indium monoarsenide (space group F-43m, No. 216) (one-dimensional strain normal to (111), laterally clamped) was studied in r²SCAN, where its P-wave modulus M at small strain equals 109 GPa.